First-principles data

C2 Cu1 Rb1 (P4₂/mmc), neutral Cu vacancy (VCu), 32-atom supercell, elemental reference states by AM05 (remark: doubtful: it includes the strain energy of another functional's geometry) => ΔE_f 3.16 eV
ordered Ba₀.₅Sr₀.₂₅Ca₀.₂₅Te (P2/m), Te-site Br (BrTe) (next to 3 Ba, 2 Ca and 1 Sr), sublattice concentration 1/16 by SevenNet-l3i5 (machine-learned potential) => substitution energy -0.93 eV
C1 Nb6 P2 (C2/m), neutral Nb vacancy (VNb) (14-fold site), 27 atoms/cell by r2SCAN meta-GGA => D(E) averaged from about 0.4 eV below to about 0.4 eV above E_F 0.463 states/eV per atom
Ta4Rh5, (100) film, about 8 Å thick ({110} on the underlying cubic axes), with Ru for the outermost Rh by MS-PBEl => D(E) averaged from about 0.2 eV below to about 0.2 eV above E_F 0.793 states/eV per atom
CoCrO₄ (cobaltous chromate) (C2/c) by r2SCAN meta-GGA => lattice constant a 5.493 Å, lattice parameter b 8.166 Å, unit-cell edge length c 6.206 Å
LaPd2O4 (I41/a) by r2SCAN meta-GGA => D(E) averaged from about 0.4 eV below to about 0.4 eV above E_F 0.539 states/eV per atom
As2 Au4 Sr1 (P4₂/mnm), neutral Au antisite on the As site (AuAs), 28-atom supercell, elemental reference states by r2SCAN meta-GGA => ΔE_f -0.01 eV
V2MoMn (P4/mmm), neutral Mo-on-Mn antisite, 32-atom cell by DFT (PBEsol) => D(E) averaged from about 0.4 eV below to about 0.4 eV above E_F 0.635 states/eV per atom
Ga1 In5 Se5 Te1 (Cm) by r²SCAN+D3(BJ) => conduction-band effective mass 0.12 m_e
Co1 Eu1 Ge3(100) surface (I4mm), 6.4 Å thick film by DFT (PBEsol) => work function Φ 4.07 eV
Hf3 Mn8 Nb1 (P3m1), Hf-site Mo (MoHf) (next to 1 Hf, 12 Mn and 3 Nb), sublattice concentration 1/9 by DFT (PBEsol) (remark: doubtful) => net spin magnetisation per cell 3.804 μ_B
Co4NiCu (P3m1) by r2SCAN meta-GGA => bulk modulus B 209 GPa
Ag1 Al1 S1 Se1 (I2₁2₁2₁), Al-site Ga (GaAl), sublattice concentration 1/8 by DFT (PBEsol) => substitution energy 0.81 eV
L12 MnPd3 (Pm-3m) by DFT (PBEsol) => D(E) averaged from about 0.2 eV below to about 0.2 eV above E_F 1.073 states/eV per atom, near-E_F spin polarization 3.59 %, maximum spin magnetic moment on a single atom 3.896 μ_B [measured: MnPd3 (tetragonal, I4/mmm): ordered moment 4.1 μB (for Mn, 77 K)]
Bi2 Br7 Rb1(110) surface (P1̄), 12.7 Å thick film by HISS => IP 6.51 eV
Ba2 O6 Ru1 Sr1 (R3̄), O-site F (FO), sublattice concentration 1/18 by SevenNet-l3i5 (machine-learned potential) (remark: not the ground state) => substitution energy -2.57 eV
Ga1 N2 Zr3 (P6₃/mmc), N-site C (CN), sublattice concentration 1/12 by r2SCAN meta-GGA => lattice constant a 3.253 Å, unit-cell edge length c 19.36 Å, mean distance between the dopant and its 6 nearest neighbours 2.290 Å, relative variation of the volume per atom 0.514 %
Mg4SnSb (P4/mmm), neutral Sb vacancy, 48-atom cell, from the pure elements by DFT (PBEsol) => ΔE_f 1.32 eV
TaWGe2Si2 (P4/mmm), (110) surface, 9.3 Å film by r2SCAN meta-GGA => work function Φ 4.34 eV
Sb3 Sn1 Te6, Te-site Se (SeTe) (site 3 of 6) in a sheet, sublattice concentration 1/12 by r2SCAN meta-GGA => D(E) averaged from about 0.4 eV below to about 0.4 eV above E_F 0.344 states/eV per atom
In2 Mg3 Sn3 (P1̄), Sn-site Bi (BiSn) (next to 4 In, 6 Mg and 2 Sn), sublattice concentration 1/12 by r2SCAN meta-GGA (remark: doubtful: it relaxed to a cell whose proportions differ from the given one's by over 8%) => substitution energy 0.01 eV
Sb2OS2 (Cmc21) by WC (remark: doubtful: it relaxed to a cell whose proportions differ from the given one's by over 8%) => polycrystalline transverse sound velocity 2.069 km/s, θ_D^el 250.4 K
In4S3Se2Te (Cm), As substituting for Se (site 1 of 2), 1 in 6 by HSE06+D3(BJ) => D(E) averaged from about 0.4 eV below to about 0.4 eV above E_F 0.217 states/eV per atom
Mo2SSeTe2 (Cm) by rVV10 => volume per atom 23.2 A^3/atom
bcc elemental sodium by AM05 => polycrystalline Poisson's ratio ν (Hill average) 0.344 [measured: Poisson's ratio 0.342 (bcc)]
As1 Au1 C2 Zr4 (P6̄m2), Zr-site Ta (TaZr) (site 2 of 2), sublattice concentration 1/16 by r2SCAN meta-GGA => lattice constant a 3.406 Å, unit-cell edge length c 13.22 Å, mean distance between the dopant and its 3 nearest neighbours 2.195 Å, relative variation of the volume per atom -0.875 %
Cr8 Ta1 Zr3 (Cm), Zr-site Y (YZr) (next to 12 Cr, 3 Ta and 1 Zr), sublattice concentration 1/9 by PET-OMat-S (machine-learned potential) => substitution energy 1.57 eV
Cl6 Cu2 Mo1, sheet by r²SCAN+D3(BJ) => maximum spin magnetic moment on a single atom 1.823 μ_B
Si6CGe5 (C222) by r²SCANh => calculated largest spacing between adjacent energy levels near the Fermi level 0.773 eV, calculated HOMO-LUMO gap 0.773 eV
As2 Co1 La1(101) surface (P4/nmm), 10.9 Å thick film by r2SCAN meta-GGA (remark: doubtful: the cells may be in different spin or electronic states, so their differences needn't come from the stated change) => net magnetic moment μ 0.09 μB per atom
Ca1 Mg6 Zn6 (P6/mmm) by r2SCAN meta-GGA => D(E) averaged from about 0.4 eV below to about 0.4 eV above E_F 0.285 states/eV per atom
BaZnO₂ (barium zinc oxide) (Pna2₁), (100) face, 6.3 Å thick film by SevenNet-l3i5 (machine-learned potential) => surface energy 0.31 J m⁻²